r2SCAN meta-GGA predicts that an O atom (bonded to 1 In and 2 Zn at 1.89 to 2.13 Å) in low-density amorphous InGaZnO₄ (5.53 g/cm³) (defect-free, melt-quenched sample 8) (remark: such values missed their lab check; a learned potential made the glass; the sign means little, as η is near 1) has a nuclear quadrupole coupling constant C_Q of ¹⁷O of 4.77 MHz and an EFG tensor asymmetry of 0.92.
HISS predicts that near-interface regular Ga–O bond, a-HfO₂ on a-InGaZnO₄ (1.4 Å into the amorphous InGaZnO4 from interface 1, total charge 0, reaction: among the atoms of Ga-O + H2, a step that breaks Ga-H, Ga-H and O-H and forms Ga-H, Ga-H and O-H) (remark: one path at one site in one model; not checked against measurements) has a ΔE_IS vs. neutral site + H₂(g) of 0.82 eV and an energy change from the isolated neutral site and gaseous H₂ to the final state of 0.41 eV.
a collision-limit estimate on ωB97M(2)//PBE0-D3(BJ) predicts that the gas-phase reaction ZnCl(OtBu) → ZnCl + OtBu (remark: not checked against measurements) has a log10 of the upper-bound first-order rate constant (s⁻¹) in the high-pressure limit at 200 °C of -21.5, a log10 of the upper-bound first-order rate constant (s⁻¹) in the high-pressure limit at 300 °C of -14.5 and a log10 of the upper-bound first-order rate constant (s⁻¹) in the high-pressure limit at 400 °C of -9.6.
DD-r2SCAN gives a substitutional cadmium impurity at the hafnium site (CdHf) in monoclinic hafnium dioxide (P2₁/c, monoclinic) (total magnetic moment 2 μB for q = +2 and 1 μB for q = +1) (remark: the same atoms are lower as another defect; from an extrapolated curve; such values missed their lab check) a relaxation energy in charge state +2, from the equilibrium geometry of charge state +1 of 1.10 eV and a Huang–Rhys factor in charge state +2, starting from the geometry of charge state +1 of 35.